Calculated properties

Task: estimate the DFT-r2SCAN result for CsInTe2 [I-4m2].
Answer: formation energy -0.9 eV/atom

Q: What does rVV10 give for Pt2ZrSe3Te3 [P3m1, no. 156]?
A: The formation energy is -0.5 eV/atom.

Q: What does WC give for GaSr2Ba [P4mm, no. 99] (remark: doubtful: it includes the strain energy of another functional's geometry)?
A: The formation energy is -0.2 eV/atom.

Q: What does r2SCAN-L give for Al2SrH2 [P-3m1, no. 164]?
A: The formation energy is -0.4 eV/atom.

Task: estimate the DFT-PBEsol result for SnGeSi4 [Imm2, no. 44].
Answer: formation energy 0.1 eV/atom

Task: estimate the DFT-HSE06 result for CuNaKAs [Ama2, no. 40].
Answer: formation energy -0.4 eV/atom

Task: estimate the DFT-PBEsol result for Zn5MgO6 [P31m, no. 157].
Answer: formation energy -1.7 eV/atom

Task: estimate the DFT-HSE06 result for Ca3Li2Al [P4/mmm] (remark: doubtful: it includes the strain energy of another functional's geometry).
Answer: formation energy -0.1 eV/atom